Simulation summary

At the r2SCAN+U+rVV10 level, Tl2Cu7Sn2O12 (C2/m) shows a heat of formation of -1.03 eV per atom. At the r2SCAN+U level, Sr2ScV2O9 (P21/m) shows a mass per unit volume of 3.97 g/cm³ and an E_hull (compound itself excluded from the hull) of 88 meV atom⁻¹. At the band alignment in G0W0 (on r2SCAN's bands) level, Tl3Sc(AsO4)4 (11-4) (C2/m) shows an E_vac − E_VBM at the G0W0 level of 9.13 eV and an EA (G0W0, most stable surface) of 5.93 eV. At the DFT (r2SCAN) level, La4FeGa3O12 (P-1) shows a bulk modulus B of 178 GPa. According to DFT (LDA), Sc2Ti2N3 (R-3m) has a mean atomic volume of 11.3 Å³/atom. According to HSE06, as a correction to r2SCAN+rVV10, La2SiF2 (0001) (P-3m1) has a HSE06 ionization potential of the most stable surface of 2.52 eV and an electron affinity (EA) from the HSE06 hybrid functional of 2.03 eV. According to r2SCAN+U+rVV10, Ba4Ti2O7(O2) (P4/mmm) has a mean surface energy of the equilibrium morphology of 0.74 J/m^2, a largest {hkl} Wulff area fraction of 53 %, a flatness of the crystal's equilibrium form of 2.05, an elongation of the equilibrium morphology of 1, a sphericity (Wulff construction) of 0.81 and a formation energy E_f of 5 nm NPs of -3.011 eV per atom. At the r2SCAN+rVV10 level, Cs4IrSn8Sb (I4mm) shows a net spin moment of 0.00 μB per atom. According to DFT (r2SCAN), the (116) surface of LaGa6 (I4/mmm) has an E_surf of 0.58 J/m^2. At the r2SCAN+U level, the (11-2) surface of Sm2MnInO6 (P21/c) (on: anion) shows an anion-site hydrogen adsorption energy ΔE_ads of -0.97 eV. At the DFT (r2SCAN) level, the (201) surface of Mn5Si (C2/m) shows a WF of 3.87 eV. According to DFT (r2SCAN), KNi10Ge5 (P4/mmm) has a mean atomic volume of 14.1 Å³/atom. According to DFT (r2SCAN), Ag2GaAlO4 (P-3m1) has a mass per unit volume of 6.79 g/cm³, an E_hull (compound itself excluded from the hull) of 9 meV atom⁻¹ and a cohesive energy per atom of 4.72 eV per atom. At the DFT (r2SCAN) level, Re9Al8Si10 (Pmm2) shows a mass per unit volume of 9.95 g/cm³, an E_hull (compound itself excluded from the hull) of 21 meV atom⁻¹, a cohesive energy per atom of 5.79 eV per atom and a density of states at the Fermi energy of 0.15 per eV per atom. At the DFT (r2SCAN) level, Al5Mo7N14 (C2221) shows a calculated band gap of 0.00 eV. At the r2SCAN+rVV10 level, K2Ti2O5 (C2/m) shows a mean atomic volume of 15.3 Å³/atom.